- tetragonal KNaEuNbO5 [P4/nmm], (100) slab, film thickness 8.5 Å: GGA-PBEsol calculated band gap 0.0 eV
- orthorhombic strontium aluminum sulfide SrAl2S4 [Cccm], substitutional Ge impurity at the Al site (Ge(Al)), substituted fraction x = 1/12: r2SCAN+D3(BJ) net μ_spin per cell 1 μ_B, highest spin magnetic moment among all atomic sites 0.197 μ_B
- Ag3NbSe2Te2 [Cmm2], neutral Nb-on-Te antisite, 32-atom cell, from the pure elements: PET-OMat-S (machine-learned potential) formation energy E_f 4.9 eV
- Ba7Al10 [R-3m], neutral Al vacancy (site 2 of 3), 34-atom cell: SG4 density of states N(E) averaged over approximately EF ± 0.4 eV 0.585 states/eV per atom
- tetragonal intermetallic Pt3PdNi4 [P4mm]: optB88-vdW density of states N(E) averaged over approximately EF ± 0.4 eV 1.489 states/eV per atom, spin polarization near EF -36.28 %, highest spin magnetic moment among all atomic sites 0.749 μ_B
- trigonal magnesium mercury zinc sulfide MgHgZnS3 [P3m1], neutral Zn monovacancy (V(Zn)) (site 2 of 2), 48-atom supercell: MS-PBEl (remark: doubtful: the moment doesn't fit the electron count, so bands are partly filled on this k-mesh) net μ_spin per cell 1.557 μ_B, highest spin magnetic moment among all atomic sites 0.224 μ_B
- Mo3MnGa2C2 [P3m1]: GGA-PBEsol (remark: without LO-TO splitting) highest-frequency Γ mode without LO–TO splitting 662 cm-1
- Ta2CN [P-6m2]: TASK density of states N(E) averaged over approximately EF ± 0.4 eV 0.477 states/eV per atom
- orthorhombic Cu2GeS3 [Imm2], substitutional Pb impurity at the Ge site (Pb(Ge)), substituted fraction x = 1/5: r²SCAN ΔE_sub 0.6 eV
- tetragonal intermetallic LaScGa2 [P4/mmm], substitutional Li impurity at the Ga site (Li(Ga)), x_Li = 5%: r²SCAN a 3.555 angstrom, lattice constant c 7.122 angstrom, avg. dopant–NN distance (13 neighbors) 3.208 angstrom, ΔV/V (per-atom volumes) 0.239 %
- Fe3Co2 [P4/mmm]: MACE-MPA-0 (machine-learned potential) cell volume per atom 12 A^3/atom
- tetragonal barium iron silicide BaFe2Si2 [I4/mmm], (101) slab, film thickness 3.8 Å: HISS calculated band gap 0.0 eV
- orthorhombic Ag2SnS2Se [Cmc21]: r²SCAN calculated band gap 0.4 eV
- A15 Cr3Ge, substitutional Cd impurity at the Ge site (Cd(Ge)), substituted fraction x = 1/8: optB88-vdW (remark: doubtful: it includes the strain energy of another functional's geometry) ΔE_sub 2.8 eV
- orthorhombic magnesium mercury zinc telluride MgHgZnTe3 [Imm2]: GGA-PBEsol polycrystalline shear modulus in the Voigt-Reuss-Hill approximation 15.12 GPa, Hill-averaged Young's modulus 40.54 GPa, Poisson's ratio (Voigt–Reuss–Hill average) 0.340, polycrystalline longitudinal sound velocity 3.270 km/s, transverse wave speed cT in a polycrystalline solid 1.609 km/s, elastic Debye temperature θD 169.6 K
- tetragonal intermetallic SrCuIn3 [I4mm], (100) slab, film thickness 9.0 Å: optPBE-vdW calculated band gap 0.0 eV
- tetragonal intermetallic Zr3In [I4/mmm], neutral Zr monovacancy (V(Zr)) (site 1 of 2), Zr-rich case, periodic cell with 36 atoms: BEEF-vdW (remark: doubtful: it includes the strain energy of another functional's geometry) formation energy E_f 2.1 eV
- monoclinic platinum tantalum sulfide PtTa2S6 [C2/m]: r2SCAN+D3(BJ) density of states N(E) averaged over approximately EF ± 0.2 eV 0.107 states/eV per atom
- rhombohedral palladium gold bismuth antimonide Pd3AuBi2Sb6 [R-3], neutral Au-on-Bi antisite (Au(Bi)), 48-atom supercell: HSE density of states N(E) averaged over approximately EF ± 0.4 eV 0.349 states/eV per atom
- monoclinic Ca4PBr5 [C2/m], (010) slab, film thickness 6.2 Å: GGA-PBEsol surface energy σ 0.6 J/m2
- tetragonal intermetallic Dy2Pd2Cd [P4/mbm]: LDA net magnetic moment μ 1.9 μ_B/atom
- tetragonal In2PSb [I-42d], (110) slab, film thickness 8.8 Å: HSE ionization potential (IP) 5.3 eV
- monoclinic Ca6O5F [C2/m], substitutional Se impurity at the O site (Se(O)) (site 3 of 3), substituted fraction x = 1/15: r2SCAN+SOC density of states N(E) averaged over approximately EF ± 0.4 eV 0.206 states/eV per atom
- SrIn8 [I4/mmm], (100) surface, 19.6 Å film: HSE (remark: doubtful: the cells may differ in a second way, such as a distortion that only some of them made, so their differences needn't come from the stated change) work function Φ 3.9 eV